Calculated properties

| crystal | space group | system | method | computed VBM–CBM gap [eV] |
|---|---|---|---|---|
| rock-salt LaAs | Fm-3m | +0.5% uniaxial strain along [111] | WC | 0.00 |